Simulation summary

monoclinic MgFe3O(PO4)3 (P2_1/m, #11) by r2SCAN+U shifted to the HSE06 gap -> n_∞ 1.82, clamped-ion dielectric permittivity ε(∞) 3.32, refractive index n (λ = 589 nm) 1.88, Δn (long-wavelength limit) 0.053, refractive-index anisotropy at 589 nm 0.065, Abbe number 19